DFT results

Calculations on ordered CdHf0.5Ti0.5O3 in R3, no. 146 (-3% uniaxial strain along [0001]) with N12 yield a computed smallest direct gap of 3.360 eV.